DFT results

Q: What does harmonic transition-state theory on optB88-vdW//rev-vdW-DF2 give for ZnCl* → Zn* + Cl* on Rh(111) (remark: the same calculation in rev-vdW-DF2 missed its lab check on barriers)?
A: The log10 of the forward rate constant in s⁻¹ (200 °C) is 9.9, the log10 of the forward rate constant in s⁻¹ (300 °C) is 10.2, the log10 of the forward rate constant in s⁻¹ (400 °C) is 10.5 and the log10 of the backward rate constant in s⁻¹ (300 °C, per site at unit coverages) is 9.7.

Task: estimate the r²SCAN-D4/SMD//B3LYP-D4 result for Si-H cleavage by H2O(l) in Si(SiH3)(OH)2-H (cluster model for Si) (associative pathway in pure water, 3 extra explicit H2O) (remark: this method missed its lab check; in ωB97M-V/SMD it lies below a neighboring minimum, so is no barrier from that side).
Answer: Gibbs energy of the first transition state relative to the separated reactants (Si-O forms and 2 H transfers, 25 °C) 68.6 kJ/mol

Task: estimate the r²SCAN+rVV10//rev-vdW-DF2 result for SiCl2I2* → SiClI2* + Cl* on the Mo/Si-terminated (110) surface of tetragonal MoSi2 (remark: not checked against measurements).
Answer: reaction energy (each species adsorbed separately) -0.75 eV

Task: estimate the r²SCAN+rVV10 result for one Ne atom in a-SiO2 (1 OH per 6 Si, Si36O75H6 supercell) (site of lowest insertion energy in one supercell, nearest atom of the unperturbed glass 2.92 Å from its center, tightest contact Ne–O 2.94 Å) (remark: not checked against measurements; the glass is a bond-switching model).
Answer: solution energy (from the free gas, negative if bound) -0.17 eV and zero-point correction to the solution energy 0.01 eV